DFT results

compound & symmetry & theory & resistivity at 300 K of a square wire 8 nm wide [μΩ cm] \\
\hline
ScCuBe4 & Cmmm & DFT (PBEsol) & 17.3 \\